DFT results

Calculations on rhombohedral CoAg(11-20) [R-3m, No. 166] (6.8 Å thick film) with WC (remark: doubtful: it includes the strain energy of another functional's geometry) yield a specific surface energy of 1.59 J/m2.
With LDA, we obtain for trigonal Al2PSb(11-20) [P3m1, No. 156] (6.1 Å thick film) (remark: doubtful: it includes the strain energy of another functional's geometry) a specific surface energy of 0.72 J/m2.
Calculations on rhombohedral Pb2SSe(11-20) [R-3m, No. 166] (4.3 Å thick film) with PBE yield a specific surface energy of 0.18 J/m2.
Calculations on the (010) surface of Nb2O5 [Pmmn] (19.3 Å film) with PBE (remark: doubtful: it includes the strain energy of another functional's geometry) yield a specific surface energy of 0.47 J/m2.
With PBEsol, we obtain for monoclinic TaNbO5(010) [P2_1/m, No. 11] (3.8 Å thick film) a specific surface energy of 0.60 J/m2.
With r²SCAN+D3(BJ)-ATM, we obtain for the (11-20) surface of Sc3AlN4 [R-3m] (6.2 Å film) a specific surface energy of 2.87 J/m2.
Calculations on tetragonal Hf4TiN5(110) [I4/mmm, No. 139] (4.5 Å thick film) with PET-MAD-S 1.6 (machine-learned potential) yield a specific surface energy of 1.52 J/m2.
With r²SCAN+SOC, we obtain for tetragonal HfTa2C3(001) [I4/mmm, No. 139] (13.5 Å thick film) a specific surface energy of 1.75 J/m2.
With PBE, we obtain for the (100) surface of MnP-type NiSi [Pnma] (5.1 Å film) (remark: doubtful: it includes the strain energy of another functional's geometry) a specific surface energy of 2.23 J/m2.
Calculations on AuCu3-type ScIn3(111) (7.7 Å thick film) with revPBE (remark: doubtful: it includes the strain energy of another functional's geometry) yield a specific surface energy of 0.47 J/m2.
Calculations on trigonal Cd2Be2S3Te(11-20) [P3m1, No. 156] (7.8 Å thick film) with PBEsol (remark: doubtful: it includes the strain energy of another functional's geometry) yield a specific surface energy of 0.14 J/m2.
Calculations on tetragonal YSc4N5(110) [I4/m, No. 87] (20.4 Å thick film) with PBEsol yield a specific surface energy of 1.97 J/m2.
Calculations on the (001) surface of Cr2VAs2I2 [C2/m] (6.1 Å film) with SevenNet-l3i5 (machine-learned potential) yield a specific surface energy of 0.13 J/m2.
With vdW-DF, we obtain for rhombohedral Ti2CN(11-20) [R-3m, No. 166] (6.1 Å thick film) (remark: doubtful: it includes the strain energy of another functional's geometry) a specific surface energy of 3.16 J/m2.
With PET-OMat-S (machine-learned potential), we obtain for tetragonal HfZrCrN3(110) [I4mm, No. 107] (6.7 Å thick film) a specific surface energy of 1.10 J/m2.
With PET-OMAD-S (machine-learned potential), we obtain for tetragonal VTiTaC3(110) [I4mm, No. 107] (8.6 Å thick film) a specific surface energy of 1.60 J/m2.
With revTPSS, we obtain for orthorhombic Ta2O5(010) [Pmmn, No. 59] (19.5 Å thick film) (remark: doubtful: it includes the strain energy of another functional's geometry) a specific surface energy of 0.68 J/m2.
Calculations on the (001) surface of rock-salt HfN [Fm-3m] (4.5 Å film) with PBEsol (remark: doubtful: it includes the strain energy of another functional's geometry) yield a specific surface energy of 1.80 J/m2.
With r2SCAN, we obtain for monoclinic Hf6CN5(100) [C2/m, No. 12] (13.5 Å thick film) a specific surface energy of 1.53 J/m2.
Calculations on rutile SnO2(001) (9.6 Å thick film) with PET-OMat-S (machine-learned potential) yield a specific surface energy of 1.75 J/m2.
With PBEsol, we obtain for trigonal In2GaAlSb4(11-20) [P3m1, No. 156] (4.5 Å thick film) a specific surface energy of 0.39 J/m2.
Calculations on the (100) surface of ScTaB2 [Pmn21] (9.4 Å film) with revPBE (remark: doubtful: it includes the strain energy of another functional's geometry) yield a specific surface energy of 2.52 J/m2.
Calculations on the (100) surface of TiVO4 [P-421m] (9.2 Å film) with SevenNet-0 (machine-learned potential) yield a specific surface energy of 0.50 J/m2.
Calculations on hcp Tl(11-20) (5.2 Å thick film) with PBE (remark: doubtful: it includes the strain energy of another functional's geometry) yield a specific surface energy of 0.26 J/m2. In experiments on Tl (phase not stated), the mean surface energy is 0.562 J/m² (545 K, in vacuum or argon).
With BLYP, we obtain for anatase HfO2(110) (4.2 Å thick film) (remark: doubtful: it includes the strain energy of another functional's geometry) a specific surface energy of 1.81 J/m2.
Calculations on rhombohedral AlGaN2(10-10) [R-3m, No. 166] (3.4 Å thick film) with PBEsol (remark: doubtful: it includes the strain energy of another functional's geometry) yield a specific surface energy of 2.26 J/m2.
With PET-MAD-S 1.6 (machine-learned potential), we obtain for trigonal InGaP2(11-20) [P3m1, No. 156] (4.0 Å thick film) a specific surface energy of 0.57 J/m2.
With PET-OMat-S (machine-learned potential), we obtain for epsilon-CoSi(001) (4.4 Å thick film) a specific surface energy of 1.91 J/m2.
Calculations on orthorhombic Ag3CuSn2(010) [Immm, No. 71] (4.2 Å thick film) with PBE (remark: doubtful: it includes the strain energy of another functional's geometry) yield a specific surface energy of 0.76 J/m2.
With LDA, we obtain for orthorhombic SnSiO4(100) [Pmn2_1, No. 31] (5.9 Å thick film) a specific surface energy of 1.31 J/m2.
Calculations on the (11-20) surface of InAlSbBi [R3m] (6.9 Å film) with PBE yield a specific surface energy of 0.38 J/m2.
Calculations on orthorhombic WMo2(001) [Fmmm, No. 69] (13.3 Å thick film) with MACE-MPA-0 (machine-learned potential) yield a specific surface energy of 2.87 J/m2.